Simulation summary

## CsK$_2$I$_3$ in P-3m1
PBEsol0 results
lowest ω$_{opt}$(Γ) (< 0 if imaginary): 38.16 cm⁻¹